| compound | symmetry | case | theory | remark | result |
|---|---|---|---|---|---|
| monoclinic Li2TiO3 (lithium metatitanate) | C2/c | -2.4% (001) biaxial strain | optB88-vdW | doubtful | direction-averaged hole mass mh (harmonic mean) 1.283 m_e |
| tetragonal Na2PtH4 | I4/mmm | -1.5% (100) biaxial strain | DFT (PBE) | doubtful | direction-averaged hole mass mh (harmonic mean) 2.088 m_e |
| rhombohedral Mg2HfSiO6 | R3 | - | r2SCAN+D3(BJ) | doubtful | direction-averaged hole mass mh (harmonic mean) 2.667 m_e |
| orthorhombic BiNbO4 (bismuth niobate) | Cmmm | - | r2SCAN meta-GGA | - | direction-averaged hole mass mh (harmonic mean) 0.377 m_e |
| Sn3GeSi2N8 | Pm | +1% uniaxial strain along [001] | DFT (PBE) | doubtful | direction-averaged hole mass mh (harmonic mean) 2.359 m_e |
| trigonal Hf2TiO6 | P-3m1 | - | optB88-vdW | - | direction-averaged hole mass mh (harmonic mean) 0.726 m_e |
| w-BN | P63mc | +1.6% biaxial strain in the (11-20) plane, other dimensions held | DFT (PBE) | - | direction-averaged hole mass mh (harmonic mean) 0.690 m_e; strain-induced change in total energy 9.392 meV per atom; mean biaxial stress (tension positive) 15.25 GPa |
| In3Ga5Se6S2 | P3m1 | +1% biaxial strain in the (0001) plane | rev-vdW-DF2 | - | direction-averaged hole mass mh (harmonic mean) 0.157 m_e; strain-induced change in total energy 1.395 meV per atom; mean biaxial stress (tension positive) 0.924 GPa |